[DFT (r2SCAN)] Zr_Si near the o-Hf₀.₅Zr₀.₅O₂(100)/a-SiO₂ interface, 5.9 Å deep in the a-SiO₂ layer measured from interface 1, bonded to 4 O (remark: one site in one model; shallow levels aren't counted): stable charge across the gap of orthorhombic Hf0.5Zr0.5O2 = 0.00 e